Computed values

GGA-PBEsol run on niobium tungsten vanadium oxide (Nb2WVO8) (#35), neutral O monovacancy (site 1 of 4), 24-atom host supercell (remark: not the ground state) finished: average nearest-neighbor outward relaxation at the defect site = -0.054 Å, largest displacement of a host atom = 0.111 Å